Within r²SCAN+rVV10, triclinic Cd3TeO5 (space group P-1) is found to have an E_f of -1.23 eV atom⁻¹.